Task: estimate the r²SCAN result for monoclinic HfO₂ in P2₁/c, no. 14 (baddeleyite-type, a < b < c setting, β = 100°, uniaxial strain ⊥ (100), no lateral cell relaxation) (remark: past the peak, where the crystal may have given way; past the first instability in r2SCAN).
Answer: Hf-O bond length (most elongated bond of this type) under a tensile strain of 12.8% 3.442 angstrom